When H2O on Ru(0001) with 1.3 cod nm⁻² preadsorbed (1.59 nm² cell, cod: 1,5-cyclooctadiene) is calculated with optB88-vdW//rev-vdW-DF2 (remark: the same calculation in rev-vdW-DF2 missed its lab check on clean surfaces), the ΔE_ads (negative for stable adsorption) is -0.51 eV.
We ran RPBE//rev-vdW-DF2 on Mo(110) precovered with 14.3 Al per nm², with adsorbed Mo(N(CH3)2)4 (supercell area of 1.75 nm²) (remark: the same calculation in rev-vdW-DF2 missed its lab check on clean surfaces) and found that its ΔE_ads (negative for stable adsorption) is -0.19 eV.
We ran rev-vdW-DF2 on Sc(Me-amd)Cp2 adsorbed on Sc/Si-terminated ScSi(010) (axes c < a < b) (Me-amd: N,N'-dimethylacetamidinate) (remark: this method missed its lab check; an adsorbate's ring lies on the surface, and has nearly left its metal; some starts fell apart, so it may be short-lived) and found that its ΔE_ads (negative for stable adsorption) is -2.62 eV and its reaction energy to form it from solid scandium and gaseous CH4, NH3 and H2 is 9.82 eV.
When ZrCl4 on Al-terminated D0₂₃-ZrAl3(110) is calculated with r2SCAN+rVV10//rev-vdW-DF2 (remark: the same calculation in rev-vdW-DF2 missed its lab check), the ΔE_ads (negative for stable adsorption) is -2.60 eV and the reaction energy of formation from solid zirconium, gaseous HCl and gaseous H2 is -8.43 eV.
When Ru(CO)4* on CsCl-structured RuSi(110), Ru/Si-terminated, precovered with 14.4 Si nm⁻² (supercell area of 0.97 nm²) is calculated with rev-vdW-DF2 (remark: this method missed its lab check on clean surfaces; an adsorbed state may be short-lived), the ΔE_ads (negative for stable adsorption) is -2.13 eV.
When H2 on Al-terminated Al3Ti(110) with 8.6 I atoms per nm² preadsorbed (supercell area of 1.4 nm²) is calculated with rev-vdW-DF2 (remark: this method missed its lab check on clean surfaces; the surface itself rearranges; the layer rearranges into a lower form than its reference; the layer has a lower arrangement that the search missed; the search may have missed a lower arrangement of the layer; may include a further rebuilding of the surface), the ΔE_ads (negative for stable adsorption) is -0.07 eV and the change in adsorption energy relative to the clean surface (positive = weaker binding) is -0.01 eV.
We ran optB88-vdW//rev-vdW-DF2 on iodine atom adsorbed on Al/Ni-terminated NiAl (110) with a prior I coverage of 7.5 per nm² (supercell area of 0.94 nm²) (remark: the same calculation in rev-vdW-DF2 missed its lab check on clean surfaces; the layer rearranges into a higher form than its reference, and a lower one may exist) and found that its ΔE_ads (negative for stable adsorption) is -1.68 eV and its change in adsorption energy relative to the clean surface (positive = weaker binding) is 0.99 eV.
When EtOH adsorbed on zinc-blende ZnS(110), with one H2S for each top Zn, a third of them split into SH and H (intact molecule, surface coverage 0.82 nm^-2) is calculated with HSE06-D3//r2SCAN+rVV10 (remark: not checked against measurements), the binding energy to the surface (negative if bound) is -0.56 eV.
When iPrOH adsorbed on Si(111), with one CH3 on each top Si atom (intact molecule, surface coverage 0.87 nm^-2) is calculated with rev-vdW-DF2//r2SCAN+rVV10 (remark: not checked against measurements), the binding energy to the surface (negative if bound) is -0.24 eV.
We ran ωB97M-V//r2SCAN+rVV10 on adsorbed O2 on fluorinated bixbyite-phase In2O3(111) with an F density of 10.1 nm⁻² (intact molecule, surface coverage 0.56 nm^-2) (remark: not checked against measurements; one of several forms of this termination) and found that its binding energy to the surface (negative if bound) is -0.26 eV.
We ran r2SCAN+rVV10 on adsorption system of SiH2Cl2 on hydroxylated ZrO2(001) (monoclinic phase), 7.5 bridging OH nm^-2 (intact molecule, surface coverage 0.93 nm^-2) (remark: not checked against measurements; partly dissociated, with a bond stretched by over 18%) and found that its binding energy to the surface (negative if bound) is -1.92 eV.
When Si2H6 adsorbed on the Si-terminated (111) face of NiSi2 after preadsorption of 7.8 CO species per nm² (supercell area of 1.15 nm²) is calculated with r2SCAN+rVV10//rev-vdW-DF2 (remark: the same calculation in rev-vdW-DF2 missed its lab check on clean surfaces; the surface itself rearranges; the layer rearranges into a lower form than its reference; the layer has a lower arrangement that the search missed; the layer is metastable), the ΔE_ads (negative for stable adsorption) is -0.50 eV and the change in adsorption energy relative to the clean surface (positive = weaker binding) is -0.15 eV.
When atomic Cl adsorbed on Al-terminated Al3Ta(110) precovered with 8.6 Cl per nm² (supercell area of 1.4 nm²) is calculated with rev-vdW-DF2 (remark: this method missed its lab check on clean surfaces; the surface itself rearranges; an adsorbed state may be short-lived; the layer has a lower arrangement that the search missed; may include a further rebuilding of the surface), the ΔE_ads (negative for stable adsorption) is -3.20 eV.
We ran r2SCAN+rVV10//rev-vdW-DF2 on CH2CHNCH2 on Al-terminated Ni2Al3(10-11) (remark: the same calculation in rev-vdW-DF2 missed its lab check) and found that its ΔE_ads (negative for stable adsorption) is -3.48 eV and its energy of formation from CH4(g), NH3(g) and H2(g) is 2.16 eV.
We ran RPBE//rev-vdW-DF2 on Al(CH3)2Cl adsorbed on the Al-terminated (100) face of RuAl after preadsorption of 6.5 CH3 species per nm² (supercell area of 1.07 nm²) (remark: the same calculation in rev-vdW-DF2 missed its lab check on clean surfaces; an adsorbed state may be short-lived) and found that its ΔE_ads (negative for stable adsorption) is 0.14 eV.
When SiH2(NHtBu)2 adsorbed on bare GaAs(110) (intact molecule, surface coverage 0.55 nm^-2) is calculated with ωB97M-V//r2SCAN+rVV10 (remark: the same calculation in r2SCAN+rVV10 missed its lab check), the binding energy to the surface (negative if bound) is -1.34 eV.
We ran rev-vdW-DF2 on SiHCl3 adsorbed on the Si-terminated (110) face of Mo3Si after preadsorption of 3.0 CO species per nm² (supercell area of 1.35 nm²) (remark: this method missed its lab check on clean surfaces) and found that its ΔE_ads (negative for stable adsorption) is -0.56 eV and its change in adsorption energy relative to the clean surface (positive = weaker binding) is -0.07 eV.
When Al(CH3)2Cl on Al/Ir-terminated IrAl(110) with 3.9 preadsorbed Al atoms/nm² (supercell area of 1.02 nm²) is calculated with r2SCAN+rVV10//rev-vdW-DF2 (remark: the same calculation in rev-vdW-DF2 missed its lab check on clean surfaces; it may split as it lands), the ΔE_ads (negative for stable adsorption) is -1.98 eV and the change in adsorption energy relative to the clean surface (positive = weaker binding) is 0.22 eV.
We ran r2SCAN+rVV10 on HN(CH3)2 on clean Ag(111) (intact molecule, surface coverage 0.87 nm^-2) (remark: this method missed its lab check) and found that its binding energy to the surface (negative if bound) is -0.85 eV.
We ran RPBE//rev-vdW-DF2 on MeCpH adsorbed on Rh(100) (MeCpH: 1-methylcyclopentadiene) (remark: the same calculation in rev-vdW-DF2 missed its lab check) and found that its ΔE_ads (negative for stable adsorption) is -0.94 eV and its E_f (vs. CH4(g), H2(g)) is 6.19 eV.
We ran r2SCAN+rVV10 on N2 adsorbed on Cl-terminated Ge(100)-(2×1) with one Cl per dimer atom (intact molecule, surface coverage 0.78 nm^-2) (remark: not checked against measurements) and found that its binding energy to the surface (negative if bound) is -0.09 eV.
When SiH4 adsorbed on Si-terminated TaSi2(10-12) precovered with 6.5 I per nm² (1.53 nm² cell) is calculated with optB88-vdW//rev-vdW-DF2 (remark: the same calculation in rev-vdW-DF2 missed its lab check on clean surfaces; the surface itself rearranges; an adsorbed state may be short-lived; the search may have missed a lower arrangement of the layer), the ΔE_ads (negative for stable adsorption) is -0.23 eV.
When clean GaSb(110) with adsorbed ZrCl4 (intact molecule, surface coverage 0.63 nm^-2) is calculated with ωB97M-V//r2SCAN+rVV10 (remark: the same calculation in r2SCAN+rVV10 missed its lab check), the binding energy to the surface (negative if bound) is -1.19 eV.
We ran RPBE//rev-vdW-DF2 on Ir(MeCp)(chd) adsorbed on Ir(100) (chd: 1,3-cyclohexadiene) (remark: the same calculation in rev-vdW-DF2 missed its lab check; an adsorbate's ring lies on the surface, and has nearly left its metal) and found that its ΔE_ads (negative for stable adsorption) is -1.92 eV and its reaction energy of formation from solid iridium, gaseous CH4 and gaseous H2 is 13.10 eV.
We ran ωB97M-V//r2SCAN+rVV10 on Hf(NEtMe)4 adsorbed on chlorinated monoclinic HfO2(-111), with 2.3 terminal Cl and 6.9 bridging Cl per nm² (intact molecule, surface coverage 0.76 nm^-2) (remark: not checked against measurements) and found that its binding energy to the surface (negative if bound) is -1.01 eV.
We ran HSE06-D3//r2SCAN+rVV10 on ZnEt2 adsorbed on hydroxylated MgO(111), with 13.1 bridging OH per nm² (coverage 1.09 per nm², intact) (remark: not checked against measurements) and found that its binding energy to the surface (negative if bound) is -0.89 eV.
We ran rev-vdW-DF2 on AlH(CH3)2 adsorbed on Al/Sc-terminated Al3Sc(111) precovered with 2.5 Me-amd per nm² (2.03 nm² cell, Me-amd: N,N'-dimethylacetamidinate) (remark: this method missed its lab check on clean surfaces) and found that its ΔE_ads (negative for stable adsorption) is -1.63 eV.
We ran RPBE-D3//r2SCAN+rVV10 on O2 adsorbed at bare 4H-SiC (11-20) (intact molecule, surface coverage 0.93 nm^-2) (remark: the same calculation in r2SCAN+rVV10 missed its lab check) and found that its binding energy to the surface (negative if bound) is -2.39 eV.
We ran RPBE-D3//r2SCAN+rVV10 on Pt(MeCp)Me3 adsorbed on bare β-Si3N4(0001) (intact molecule, surface coverage 0.67 nm^-2) (remark: not checked against measurements; partly dissociated, with a bond stretched by over 18%; the surface is metastable, as it has a lower form; at best metastable, as a reacted form is lower in r2SCAN+rVV10) and found that its binding energy to the surface (negative if bound) is -2.13 eV.
When CoCp2 adsorbed on AlN(0001), with NH2 on three in four of the top Al atoms and NH3 on the rest (coverage 1.00 per nm², intact) is calculated with ωB97M-V//r2SCAN+rVV10 (remark: not checked against measurements; the slab has an unscreened polarization field), the binding energy to the surface (negative if bound) is -0.59 eV.
When Ti(N(CH3)2)2Cl2 adsorbed on Si-terminated C54-TiSi2(111) precovered with 8.8 Cl per nm² (1.36 nm² cell) is calculated with rev-vdW-DF2 (remark: this method missed its lab check on clean surfaces; the surface itself rearranges; the layer rearranges into a lower form than its reference; the search may have missed a lower arrangement of the layer; may include a further rebuilding of the surface), the ΔE_ads (negative for stable adsorption) is -0.55 eV.
We ran rev-vdW-DF2//r2SCAN+rVV10 on PH3 on wurtzite ZnO(0001) fluorinated with 5.6 nm⁻² bridging F (intact molecule, surface coverage 0.92 nm^-2) (remark: not checked against measurements; the slab has an unscreened polarization field; a bond of the surface opens) and found that its binding energy to the surface (negative if bound) is -0.83 eV.